Mn2CrS3 in Ibam, (010) surface by DFT-r2SCAN → γ_surf 0.55 J/m²
MnCoRhAs(1 1 1) slab in F4̄3m, cubic by DFT-r2SCAN → γ_surf 1.55 J/m²
Ba₂AuAs(3 3 1) slab in Fm3̄m, cubic by DFT-r2SCAN → γ_surf 0.54 J/m²
cubic Ca₂Si(3 3 1) slab by DFT-r2SCAN → γ_surf 0.71 J/m²
LiCdCo2Mn4S8 in P-42m, (102) surface by DFT-r2SCAN → γ_surf 0.62 J/m²
CsK₂LiGe₂Si₂(1 0 0) slab in Cmcm, orthorhombic by DFT-r2SCAN → γ_surf 0.23 J/m²
SrPb₃OSe₃(2 0 1) slab in P4/mmm, tetragonal by r2SCAN+rVV10 (remark: perhaps lowered by a distortion) → γ_surf 0.19 J/m²
NO2 in Pnma, (110) surface by r2SCAN+rVV10 (remark: perhaps lowered by a distortion) → γ_surf 0.22 J/m²